Simulation summary

1. O3 Sr1 Zr1 (P4mm): r2SCAN largest longitudinal e 6.09 C/m², size of hydrostatic d 14.9 pC/N, largest longitudinal g 57.4 mV m/N, largest thickness coupling k2 27.9 %, largest shear thickness coupling k2 35.2 %
2. NaTaN2 (R-3m): HSE06 electronic permittivity 7.02, refractive index 2.65, birefringence 0.965, reflectance below the gap 0.204, electronic polarisability 7.58 Å³ per formula unit
3. Nb2 Ni1 S4 Se2 (C2/m), T = 600 K: r2SCAN+rVV10 median speed (heat carriers along the worst direction) 1.2 km/s, median lifetime (heat carriers along the worst direction) 28 ps
4. Cu1 Mg1 O6 Se2 (C2/m), T = 600 K: r2SCAN lattice thermal conductivity within one 100 nm grain (a) 2.1 W/(m K), lattice thermal conductivity within one 100 nm grain (b) 4.8 W/(m K), lattice thermal conductivity within one 100 nm grain (c) 3.0 W/(m K)